Simulation summary

According to rev-vdW-DF2, Sc2MgGeO5 in P3m1 has a formation enthalpy of -2.80 eV/atom.